BaCaAu2Ag2 intermetallic in P-3m1, #164
functional: DFT (PBEsol)
bulk modulus B0: 55 GPa

ScTiPd2 intermetallic in P4/mmm, #123
functional: DFT (PBEsol)
bulk modulus B0: 135 GPa

titanium tantalum phosphide (TiTaP) in Pmmn, #59
functional: DFT (PBEsol)
bulk modulus B0: 185 GPa

MgScCu3Ag intermetallic in R3m, #160
functional: PET-OMat-S (machine-learned potential)
bulk modulus B0: 91 GPa